Calculated properties

grain boundary diffusion of Si in bcc W along the Σ5(210)[001] symmetric tilt boundary by r²SCAN (remark: this method missed its lab check; may depend on the cell's width) -> segregation energy from the energetically most favorable site in bulk tungsten (negative if exothermic) -2.29 eV